Computed values

DFT-r2SCAN predicts that Bi3Ni13As12 (R-3m, #166) has a theoretical band gap of 0.00 eV.
DFT-HSE06 gives TaAg3Ca2O6 (C2/m, #12) a theoretical band gap of 3.23 eV.
GW (G0W0@r2SCAN) gives Be3BaO4H (Pmn2_1, #31) a theoretical band gap of 6.95 eV.
DFT-PBE predicts that Ru4LaCsAs4 (P4/mmm, #123) has a theoretical band gap of 0.00 eV.